DFT results

According to HSE06@PBE, rock-salt MgS [Fm-3m] (-3% uniaxial strain along [110]) has a calculated smallest direct gap of 4.907 eV.